DFT results

1. CrY<sub>2</sub>N [R-3m, no. 166], -1.5% (0001) biaxial strain: HSE12s density of states N(E) averaged over approximately E<sub>F</sub> ± 0.2 eV 0.373 states/eV per atom, spin polarization around the Fermi energy 17.31 %, maximum local spin moment 4.475 μB, strain energy E<sub>s</sub> 5.907 meV/atom, ⟨σ<sub>∥</sub>⟩ (tension positive) -2.967 GPa
2. Mg5Y [Cmmm]: r2SCAN cell parameter a 4.562 Å, lattice constant b 13.34 Å, lattice parameter c 4.820 Å, volumetric mass density 2.382 g cm⁻³, mean NN distance 3.141 Å, shortest bond length from Mg to its first coordination sphere 3.015 Å